Simulation summary

| compound | symmetry | functional | remark | result |
|---|---|---|---|---|
| intermetallic Y₆FeIn₂ | P-62m | r²SCAN | - | bulk modulus K 54 GPa |
| intermetallic DyZn₂ | Imma | r²SCAN | - | stiffness coefficient c44 41.2 GPa; stiffness coefficient c55 58.1 GPa; stiffness coefficient c66 40.4 GPa |
| zirconium selenide ZrSe₃ | Cmcm | r2SCAN+rVV10 | - | effective mass of holes in the c direction 0.35 m₀; hole mass along the a-axis 1.2 m₀; hole effective mass along [010] 3.0 m₀ |
| magnesium palladium antimonide MgPd₅Sb | P4/mmm | r²SCAN | - | stiffness coefficient c11 184 GPa; stiffness coefficient c12 110 GPa; stiffness coefficient c13 123 GPa; stiffness coefficient c33 182 GPa; stiffness coefficient c44 74.7 GPa; stiffness coefficient c66 64.0 GPa |
| intermetallic Mg₄Zn₃ | P6/mmm | r²SCAN | metallic, and in good metals electrons carry most of the heat | ratio of bulk modulus to shear modulus 1.84; longitudinal acoustic velocity 5.03 km s⁻¹; transverse speed of sound 2.83 km s⁻¹; average elastic wave velocity vm 3.15 km s⁻¹; T_Debye 355 K; minimum lattice thermal conductivity 0.86 W m⁻¹ K⁻¹ |
| lanthanum platinum arsenide La₅Pt₂As | I4/mcm | r²SCAN | - | imaginary part of the dielectric constant due to interband transitions at 3 eV 9.8; imaginary part of the dielectric constant due to interband transitions at 5 eV 8.9 |
| intermetallic Ba₂MgSn | Fm-3m | r²SCAN | - | volume-specific absorption cross-section σ_abs/V of a small sphere in H₂O (400–700 nm) 24 μm²/μm³; volume-specific absorption cross-section σ_abs/V of a small sphere in H₂O (700–1350 nm) 6.6 μm²/μm³ |
| silver niobium fluoride Ag₃NbF₈ | C222 | r2SCAN+rVV10 | - | calculated min. direct gap 1.79 eV |
| ScZr3Rh12 | P4/mmm | r²SCAN | - | ρλ along the worst axis 9.83 ×10⁻¹⁶ Ω m² |
| scandium selenide ScSe₂ | C2/m | r²SCAN | - | electron effective mass me* at 8° from a 0.44 m₀; electron effective mass along [010] 1.3 m₀; electron effective mass in a direction tilted 8 degrees from the perpendicular to the ab plane 1.6 m₀ |
| Y2AgAl3 | Fmmm | r²SCAN | - | first-neighbor distance r(Ag–Al) 2.62 Å; nearest-neighbour Al–Al distance 2.62 Å; first-neighbor distance r(Y–Al) 3.17 Å; first-neighbor distance r(Y–Ag) 3.18 Å |
| thallium strontium uranium sulfide Tl₂Sr₂US₆ | C2/m | r2SCAN+rVV10 | - | electric field gradient Vzz at U 4.59 ×10²¹ V/m²; quadrupole asymmetry parameter for uranium 0.59 |
| C₃₀H₃₆B₂O₄ | P-1 | r2SCAN+rVV10 | - | energy above hull (E_hull) 143 meV per atom; cohesive energy 4.95 eV/atom; density 1.32 g/cm^3 |
| intermetallic FePd₂Au | P4/mmm | r²SCAN | - | bulk modulus K 169 GPa |
| radium manganese hydride RaMnH₉ | P6₃/mmc | r²SCAN | - | average electron effective mass 1.30 m₀ |
| Sc4MgGa5 | P4/mmm | r²SCAN | - | g(EF) 0.51 per eV per atom |